First-principles data

Calculations on gaseous BH2(NiPr2) (name: (diisopropylamino)borane) with binary-encounter-Bethe (BEB) theory on G0W0 levels//ωB97X-D3(BJ) (remark: not checked against measurements) yield a total electron impact ionisation cross-section at 70 eV of 22.3 Å², a total electron impact ionisation cross-section at 100 eV of 21.6 Å², a total electron impact ionisation cross-section at 200 eV of 17.0 Å², a total electron impact ionisation cross-section at 500 eV of 9.90 Å² and a total electron impact ionisation cross-section at 1000 eV of 5.98 Å².

With HSE06 on r2SCAN geometries, we obtain for an In atom (bonded to 6 O; 3.63 Å from the defect) at interstitial H (charge -1; as H on metal; nearest metals In at 1.8 Å, Zn at 2.1 Å, Ga at 2.7 Å, Zn at 3.1 Å and Ga at 3.5 Å) in a-InGaZnO (In:Ga:Zn = 3:2:1) (remark: such values missed their lab check, which had only other elements; a learned potential made the glass; usually not the lowest form at this charge; the sign means little, as η is near 1) a nuclear quadrupole interaction constant C_Q(¹¹⁵In) of 157 MHz.